{"compound": "monoclinic Au2La6CO", "space_group": "P21/c, #14", "method": "DFT-r2SCAN", "elastic constant (C44) [GPa]": 30.4, "elastic constant (C55) [GPa]": 19.9, "elastic constant (C66) [GPa]": 25.9, "elastic constant (C15) [GPa]": -1.1, "elastic constant (C25) [GPa]": 2.4, "elastic constant (C35) [GPa]": -0.7}
{"compound": "hexagonal Lu8Te", "space_group": "P-62m, #189", "method": "DFT-r2SCAN", "elastic constant (C11) [GPa]": 101, "elastic constant (C12) [GPa]": 30.7, "elastic constant (C13) [GPa]": 26.3, "elastic constant (C33) [GPa]": 102, "elastic constant (C44) [GPa]": 44.6}
{"compound": "triclinic Mo2GaLiO8", "space_group": "P-1, #2", "method": "DFT-r2SCAN", "elastic constant (C45) [GPa]": -4.3, "elastic constant (C46) [GPa]": -4.9, "elastic constant (C56) [GPa]": 2.7}
{"compound": "orthorhombic Ga6Fe6Tb", "space_group": "Immm, #71", "method": "DFT-r2SCAN", "elastic constant (C11) [GPa]": 242, "elastic constant (C12) [GPa]": 59.5, "elastic constant (C13) [GPa]": 84.1, "elastic constant (C22) [GPa]": 259, "elastic constant (C23) [GPa]": 45.7, "elastic constant (C33) [GPa]": 248}
{"compound": "tetragonal ZnPt5Sc4", "space_group": "P4/mmm, #123", "method": "DFT-r2SCAN", "elastic constant (C11) [GPa]": 190, "elastic constant (C12) [GPa]": 139, "elastic constant (C13) [GPa]": 134, "elastic constant (C33) [GPa]": 205, "elastic constant (C44) [GPa]": 56.5, "elastic constant (C66) [GPa]": 66.6}
{"compound": "C20H10La2O18", "space_group": "P-1", "method": "r²SCAN+rVV10", "elastic constant (C44) [GPa]": 21.4, "elastic constant (C55) [GPa]": 21.3, "elastic constant (C66) [GPa]": 36.0, "elastic constant (C14) [GPa]": -5.1, "elastic constant (C15) [GPa]": 12.7, "elastic constant (C16) [GPa]": -1.7}
{"compound": "Sr6Pt(CN2)2N3", "space_group": "P21212", "method": "DFT-r2SCAN", "elastic constant (C44) [GPa]": 19.5, "elastic constant (C55) [GPa]": 23.0, "elastic constant (C66) [GPa]": 31.2}
{"compound": "monoclinic Pt6PdCr2", "space_group": "C2/m, #12", "method": "DFT-r2SCAN", "elastic constant (C44) [GPa]": 118, "elastic constant (C55) [GPa]": 94.2, "elastic constant (C66) [GPa]": 111, "elastic constant (C15) [GPa]": 1.3, "elastic constant (C25) [GPa]": -0.3, "elastic constant (C35) [GPa]": 9.3}
{"compound": "triclinic Li2SeO3", "space_group": "P-1, #2", "method": "r²SCAN+rVV10", "elastic constant (C44) [GPa]": 20.4, "elastic constant (C55) [GPa]": 17.6, "elastic constant (C66) [GPa]": 39.3, "elastic constant (C14) [GPa]": 5.0, "elastic constant (C15) [GPa]": 1.4, "elastic constant (C16) [GPa]": -0.4}
{"compound": "NiPt5", "space_group": "Cmmm", "method": "DFT-r2SCAN", "remark": "elastically unstable", "elastic constant (C44) [GPa]": -16.7, "elastic constant (C55) [GPa]": 120, "elastic constant (C66) [GPa]": 110}
{"compound": "monoclinic MnCr3Hf2", "space_group": "C2/m, #12", "method": "DFT-r2SCAN", "elastic constant (C46) [GPa]": -0.2}
{"compound": "monoclinic IrMg3La", "space_group": "P21/m, #11", "method": "DFT-r2SCAN", "elastic constant (C46) [GPa]": 7.7}
{"compound": "tetragonal PbBa4S5", "space_group": "I4, #79", "method": "r²SCAN+rVV10", "elastic constant (C11) [GPa]": 98.2, "elastic constant (C12) [GPa]": 26.6, "elastic constant (C13) [GPa]": 15.5, "elastic constant (C33) [GPa]": 97.2, "elastic constant (C44) [GPa]": 16.2, "elastic constant (C66) [GPa]": 27.4}
{"compound": "monoclinic CuCoY2", "space_group": "P21/m, #11", "method": "DFT-r2SCAN", "elastic constant (C46) [GPa]": 1.5}
{"compound": "monoclinic Hg2CsBr5", "space_group": "P21/m, #11", "method": "r²SCAN+rVV10", "elastic constant (C44) [GPa]": 4.2, "elastic constant (C55) [GPa]": 5.8, "elastic constant (C66) [GPa]": 5.7, "elastic constant (C15) [GPa]": -0.9, "elastic constant (C25) [GPa]": -0.7, "elastic constant (C35) [GPa]": -1.7}
{"compound": "monoclinic Rh4BaS8", "space_group": "C2/m, #12", "method": "DFT-r2SCAN", "elastic constant (C46) [GPa]": 13.8}
{"compound": "orthorhombic Ti2HfC", "space_group": "Cmmm, #65", "method": "DFT-r2SCAN", "elastic constant (C44) [GPa]": 41.7, "elastic constant (C55) [GPa]": 68.6, "elastic constant (C66) [GPa]": 85.7}
{"compound": "monoclinic SnSi2S6", "space_group": "C2/c, #15", "method": "DFT-r2SCAN", "elastic constant (C11) [GPa]": 50.7, "elastic constant (C12) [GPa]": 18.9, "elastic constant (C13) [GPa]": 15.3, "elastic constant (C22) [GPa]": 35.4, "elastic constant (C23) [GPa]": 18.9, "elastic constant (C33) [GPa]": 44.7}
{"compound": "CaSc2Au4Al", "space_group": "R-3m", "method": "DFT-r2SCAN", "elastic constant (C11) [GPa]": 158, "elastic constant (C12) [GPa]": 66.8, "elastic constant (C13) [GPa]": 50.5, "elastic constant (C33) [GPa]": 68.5, "elastic constant (C44) [GPa]": 22.3, "elastic constant (C14) [GPa]": -6.8}
{"compound": "orthorhombic IrCo5", "space_group": "Cmmm, #65", "method": "DFT-r2SCAN", "elastic constant (C44) [GPa]": 153, "elastic constant (C55) [GPa]": 156, "elastic constant (C66) [GPa]": 148}
{"compound": "monoclinic Ir6MnTi5", "space_group": "P2/m, #10", "method": "DFT-r2SCAN", "elastic constant (C46) [GPa]": 12.9}
{"compound": "hexagonal Sn3Sr2O8", "space_group": "P63mc, #186", "method": "DFT-r2SCAN", "elastic constant (C11) [GPa]": 183, "elastic constant (C12) [GPa]": 95.9, "elastic constant (C13) [GPa]": 73.3, "elastic constant (C33) [GPa]": 134, "elastic constant (C44) [GPa]": 17.5}
{"compound": "tetragonal SnTaMg", "space_group": "P4/nmm, #129", "method": "DFT-r2SCAN", "elastic constant (C11) [GPa]": 129, "elastic constant (C12) [GPa]": 107, "elastic constant (C13) [GPa]": 40.9, "elastic constant (C33) [GPa]": 188, "elastic constant (C44) [GPa]": 30.3, "elastic constant (C66) [GPa]": 88.1}
{"compound": "Zr4TaRu5", "space_group": "P4/mmm", "method": "DFT-r2SCAN", "elastic constant (C11) [GPa]": 339, "elastic constant (C12) [GPa]": 145, "elastic constant (C13) [GPa]": 133, "elastic constant (C33) [GPa]": 343, "elastic constant (C44) [GPa]": 71.8, "elastic constant (C66) [GPa]": 71.0}